Computed values

At the r2SCAN level, Cu3 Mg2 Zn1 (P6₃/mmc, #194) shows a width of the hyperbolic range of photon energy of 0.00 eV, a chroma C* of 6, a lightness L* of 89, a redness a* of 0.00, a yellowness b* of 6 and a least plasma energy over polarisations of 4.68 eV.